[r2SCAN ΔSCF] amorphous Ga-Zn-O with Ga:Zn = 5:1, Ga atom (with a share of the trapped electrons; neighbours O at 1.88, 1.94 and 2.08 Å; nearest metal Ga at 2.38 Å; 4.11 Å from the defect) at interstitial H (charge -1; as a hydroxyl; nearest metals Ga at 2.4 Å, Ga at 2.5 Å, Ga at 2.9 Å, Ga at 3.0 Å and Ga at 3.2 Å) (remark: not checked against measurements; a learned potential made the glass; metals trap two of the electrons; includes a lasting rearrangement of the glass; without the cell's charged background, about 0.2 eV higher per unit of positive charge): XPS chemical shift ΔE_b of the Ga 2p level relative to its mean in the defect-free film = -0.48 eV
[rev-vdW-DF2 with HSE06 band edges] Ga3AlP4 in P-43m, As on Ga's site, an ordered alloy, with the pure elements as reservoirs (remark: not checked against measurements): defect formation energy at mid-gap = 2.44 eV, stable charge state q at midgap E_F = 0.00 e
[r2SCAN ΔSCF on r2SCAN+rVV10 geometries] bare GaN(10-10), O atom (in HO2; bonded to H and O, and to Ga of the surface; donating an H bond to N) of reacted H2O2 (split into HO2 (on Ga) and H (on N)), coverage 1.01 per nm² (remark: not checked against measurements; other products may be lower; less sure, as electrons probably drifted into a level that the hole pulls down): ΔE_B(O 1s) relative to gas-phase H2O2 (O bonded to H and O) = -2.23 eV, final-state (screening) part of the O 1s shift relative to O bonded to H and O in gaseous H2O2 = -3.27 eV
[PBEsol on r2SCAN geometries] AuAl2 in Fm-3m, vacancy-mediated K diffusion, occupying the Al lattice site, associated with a missing Al atom (remark: the same calculation in r2SCAN missed its lab check; may not be converged with the cell's size): activation energy for diffusion with a frozen-in vacancy concentration = -0.19 eV
[transition-state theory on rev-vdW-DF2//r2SCAN+rVV10] fluorine-terminated m-HfO2(-111) with a F surface density of 18.3 nm⁻², ligand transfer F* + B(OCH3)3 → OCH3* + BF(OCH3)2, which hands OCH3 to a top Hf atom (originally bonded to 5 F and 3 O), cell area 1.31 nm² (remark: r2SCAN+rVV10 missed its lab check on barriers; a higher saddle may lie on the way; the barrier may be largely the molecule's release from another site; the starting site has a lower form; the surface is metastable, as it has a lower form): log10 of the reaction rate per free site (s⁻¹) from the gas at 1 Torr and 150 °C = -3.8, log10 of the reaction rate per free site (s⁻¹) from the gas at 1 Torr and 250 °C = -3.2, log10 of the reaction rate per free site (s⁻¹) from the gas at 1 Torr and 350 °C = -2.7, base-10 logarithm of the forward rate constant in s⁻¹ at 150 °C, with the adsorbed state as the initial state = 4.0, base-10 logarithm of the forward rate constant in s⁻¹ at 250 °C, with the adsorbed state as the initial state = 5.9, base-10 logarithm of the forward rate constant in s⁻¹ at 350 °C, with the adsorbed state as the initial state = 7.1
[LAK ΔSCF on r2SCAN geometries] amorphous In-Ga oxide (In:Ga = 1:2), Ga atom (neighbours O at 1.79, 1.83, 1.84 and 1.89 Å; nearest metal Ga at 2.96 Å), defect-free, quenched sample 7 (remark: not checked against measurements; a learned potential made the glass): XPS chemical shift ΔE_b of the Ga 2p level relative to its mean in the defect-free film = -0.36 eV
[DFT (r2SCAN)] Mn substituting for Ni at the Σ5 (210)[001] symmetric tilt grain boundary in NiAl with the CsCl structure, solute swapped for a Ni atom 2.7 Å from the plane of the boundary, one per 0.73 nm² of boundary area (remark: not checked against measurements): bulk-to-segregation-site energy difference for the solute, substitutional in bulk NiAl as reference (negative = exothermic segregation) = -0.30 eV
[HSE06-D3(BJ)//r2SCAN+rVV10] SiO2(101) surface (α-cristobalite) bearing 4.9 OH/nm² as single silanols, reaction O-SiH2(NHtBu)* + OH → O-SiH2(OH)* + NHtBu (ligand's substitution by a radical; following O-H* + SiH2(NHtBu)2 → O-SiH2(NHtBu)* + tBuNH2; the grafted Si is bonded to one O of the surface), surface supercell of 1.63 nm² (remark: not checked against measurements): energy change on going from the separated reactants to the separated products = -0.61 eV, E_rxn at the most stable site found (separated products vs. separated reactants) = -1.02 eV, reaction energy from separated reactants to adsorbed products, before desorption = -1.52 eV, energy of desorption of the gaseous product = 0.91 eV